1. SnHgS (space group P21/m, monoclinic): r2SCAN meta-GGA bandwidth of hyperbolic dispersion 0.00 eV, CIELAB chroma C*_ab 3, CIELAB lightness 74, a* value 0.00, CIELAB yellow-blue coordinate b* 3, solar absorptance α_s (flat surface) 57 %